{"formula": "4H-SiC", "sg": "P63mc, no. 186", "case": "B-on-Si substitution next to C on the Si site, 4H polytype, charge 0, spin 1/2, on the quasi-cubic site of Si and the quasi-cubic site of Si, about C1 symmetry, nucleus: Si with 4 C at 1.87 to 1.90 Å, 1.9 Å from the atom with the most spin", "xc": "DD-PBE0 on HSE06 geometries", "remark": "the isotropic part lacks core polarization", "²⁹Si Fermi contact term [MHz]": 30.2, "b(²⁹Si) (A∥ = a + 2b) [MHz]": 0.57}
{"formula": "Rh(MeCp)(chd) adsorbed on Rh(211) precovered with 7.9 NH per nm²", "case": "1.78 nm² cell, chd: 1,3-cyclohexadiene", "xc": "rev-vdW-DF2", "remark": "a rough estimate, and no saddle", "E_pen through the adlayer (relative to the gas phase) [eV]": 0.16}
{"formula": "amorphous InGaZnO4 of low density (5.24 g/cm³)", "case": "O atom (neighbours In at 2.07 Å (which has 5 O), In at 2.13 Å (6 O), In at 2.15 Å (5 O)), defect-free, quenched sample 6, 1 eV broadening, energy scale calibrated to ZnO's measured peak", "xc": "r2SCAN with a full core hole", "remark": "such values missed their lab check; a learned potential made the glass", "oxygen K-edge XAS onset (0.25 Mb cross-section threshold) [eV]": 531.05, "O K-edge XAS centroid (528–548 eV) [eV]": 538.28, "O K-edge NEXAFS peak position (1st of 5) [eV]": 532.5, "photon energy of O K-edge absorption peak 2 of 5 [eV]": 534.6, "O K-edge photoabsorption peak location (no. 3 of 5) [eV]": 537.8, "O K-edge XANES peak energy (peak 4 of 5) [eV]": 540.1}
{"formula": "bilayer of GaSe-type GaInS2 (S-In-Ga-S from the bottom) on SnS2 in AbC BaaB stacking", "case": "registry given bottom first, anions in caps, strained to a shared lattice constant a", "xc": "optB86b-vdW", "remark": "not checked against measurements", "energy relative to AbC AccA stacking [meV per unit cell]": 7.24, "interlayer distance between facing atomic planes [Å]": 3.012, "ΔV (top vacuum − bottom vacuum) [mV]": 375.2, "interlayer shear mode frequency in the rigid-layer approximation [1/cm]": 15.9, "rigid-layer LBM frequency [1/cm]": 29.7}
{"formula": "amorphous Ga-Zn mixed oxide with a molar Ga-to-Zn ratio of 5:1", "case": "O atom (bonded to 3 Ga; 3.09 Å from the defect) at interstitial H (charge -1; as a hydroxyl; nearest metals Ga at 2.4 Å, Ga at 2.5 Å, Ga at 2.9 Å, Ga at 3.0 Å and Ga at 3.2 Å)", "xc": "r²SCAN", "remark": "not checked against measurements; a learned potential made the glass; metals trap two of the electrons; includes a lasting rearrangement of the glass; without the cell's charged background, about 0.2 eV higher per unit of positive charge; with the core hole its sign may differ", "initial-state O 1s core-level binding energy shift relative to the O average in the defect-free film [eV]": -0.37, "initial-state oxygen 1s core-electron binding energy minus that of the same atom without the defect [eV]": -0.57}
{"formula": "polar orthorhombic (Pca21) HfO2 with Ca on 6.25% of the cation sites and Ta on 12.5% of the cation sites", "case": "stress-free, one quasi-random Hf26Ta4Ca2O64 cell, uniform polarization reversal with oxygen crossing the cation planes, through Pbcm", "xc": "r²SCAN", "remark": "not checked against measurements", "polarisation switching barrier [meV per formula unit]": 169.7, "energy difference between the reversed and initial states at fixed dopant positions [meV per formula unit]": 2.8, "c-axis spontaneous polarization, half the polarization change on switching [μC/cm²]": 70.4}
{"formula": "WSe2 (tungsten selenide)", "case": "knocked-on tungsten atom, 2H, bonded to 6 Se, 150-atom periodic cell, 0 K, lattice optimised with r2SCAN+rVV10, four-index PKA direction [-0.32 1 -0.68 -0.47], 16° from the closest bond, path 0.7 Å from the Se atom lying 2.4 Å ahead, ER = 29.7 eV (single run)", "xc": "r²SCAN", "remark": "not checked against measurements", "E_stored (relaxed defect configuration) [eV]": 8.56}
{"formula": "α-cristobalite SiO2(101) surface with 4.9 single silanol groups/nm²", "case": "reaction O-Sc(C5H5)2* + H2O → O-Sc(C5H5)(OH)* + CpH (co-reactant's ligand exchange; following O-H* + ScCp3 → O-Sc(C5H5)2* + CpH; the grafted Sc is bonded to one O and one OH of the surface), lateral cell size 1.63 nm²", "xc": "HSE06-D3(BJ)//r2SCAN+rVV10 with a ωB97M-V cluster correction", "remark": "r2SCAN+rVV10 missed its lab check on barriers", "activation energy from the adsorbed state [eV]": 1.31, "ΔE‡ relative to separated reactants [eV]": 0.21, "reverse activation energy relative to the adsorbed products [eV]": 0.66}